Computed values

near-interfacial O vacancy with incorporated hydrogen and fluorine in the all-amorphous SiO<sub>2</sub>/InGaZnO<sub>4</sub> heterostructure (model no. 2), distance from interface 1 into the amorphous InGaZnO<sub>4</sub>: 3.2 Å by DFT (r2SCAN) (remark: one site in one model; this method missed its lab check) → bond length O-H (q = +2) 0.986 Å, harmonic O-H stretching-mode wavenumber (q = +2) 3348 cm-1, anharmonic O-H stretch wavenumber, charge state +2 3050 cm-1, harmonic O-D stretch wavenumber at charge state +2 2437 cm-1, anharmonic O-D stretching frequency, charge state +2 2282 cm-1
defect complex V_O + 2 H near the heterointerface of an amorphous Al<sub>2</sub>O<sub>3</sub> film on amorphous InGaZn<sub>4</sub>O<sub>7</sub>, distance from interface 1 into the amorphous Al<sub>2</sub>O<sub>3</sub>: 5.2 Å by DFT (r2SCAN) (remark: one site in one model; the passivant doesn't stay bonded at the defect; this method missed its lab check) → bond length O-H (q = +4) 1.034 Å, harmonic O-H stretching-mode wavenumber (q = +4) 2404 cm-1, anharmonic O-H stretch wavenumber, charge state +4 1732 cm-1, harmonic O-D stretch wavenumber at charge state +4 1750 cm-1, anharmonic O-D stretching frequency, charge state +4 1384 cm-1
near-interface Ga vacancy with added H in an amorphous Al<sub>2</sub>O<sub>3</sub>/amorphous InGaZnO<sub>4</sub> stack, distance from interface 1 into the amorphous InGaZnO<sub>4</sub>: 2.2 Å by DFT (r2SCAN) (remark: one site in one model; the passivant doesn't stay bonded at the defect; its depth differs with its charge; this method missed its lab check) → bond length O-H (q = +2) 0.966 Å, harmonic O-H stretching-mode wavenumber (q = +2) 3757 cm-1, anharmonic O-H stretch wavenumber, charge state +2 3589 cm-1, harmonic O-D stretch wavenumber at charge state +2 2735 cm-1, anharmonic O-D stretching frequency, charge state +2 2645 cm-1
N_O + H near the a-Al<sub>2</sub>O<sub>3</sub>/bixbyite-In<sub>2</sub>O<sub>3</sub>(001) interface, 2.5 Å away from interface 1, within the bixbyite In<sub>2</sub>O<sub>3</sub> by DFT (r2SCAN) (remark: one site in one model; the passivant doesn't stay bonded at the defect; its depth differs with its charge; this method missed its lab check) → bond length O-H (q = +1) 0.978 Å, harmonic O-H stretching-mode wavenumber (q = +1) 3496 cm-1, anharmonic O-H stretch wavenumber, charge state +1 3250 cm-1, harmonic O-D stretch wavenumber at charge state +1 2545 cm-1, anharmonic O-D stretching frequency, charge state +1 2415 cm-1
V_In + H near the interface of a-HfO<sub>2</sub> on a-In<sub>3</sub>GaZn<sub>2</sub>O<sub>8</sub>, distance from interface 1 into the amorphous In<sub>3</sub>GaZn<sub>2</sub>O<sub>8</sub>: 3.2 Å by DFT (r2SCAN) (remark: one site in one model; this method missed its lab check) → bond length O-H (q = 0) 0.980 Å, harmonic O-H stretching-mode wavenumber (q = 0) 3462 cm-1, anharmonic O-H stretch wavenumber, charge state 0 3210 cm-1, harmonic O-D stretch wavenumber at charge state 0 2520 cm-1, anharmonic O-D stretching frequency, charge state 0 2388 cm-1
tungsten substituting for indium together with added hydrogen near the amorphous Al<sub>2</sub>O<sub>3</sub>/amorphous In<sub>3</sub>GaZn<sub>2</sub>O<sub>8</sub> interface, distance from interface 1 into the amorphous In<sub>3</sub>GaZn<sub>2</sub>O<sub>8</sub>: 2.5 Å by DFT (r2SCAN) (remark: one site in one model; its depth differs with its charge; this method missed its lab check) → bond length O-H (q = +4) 0.965 Å, harmonic O-H stretching-mode wavenumber (q = +4) 3773 cm-1, anharmonic O-H stretch wavenumber, charge state +4 3604 cm-1, harmonic O-D stretch wavenumber at charge state +4 2747 cm-1, anharmonic O-D stretching frequency, charge state +4 2657 cm-1